First-principles data

[PET-OMAD-S (machine-learned potential)] MgTaRuCu intermetallic in P42/mmc: total-energy difference E − E(ordered F-43m) = 17.27 meV atom⁻¹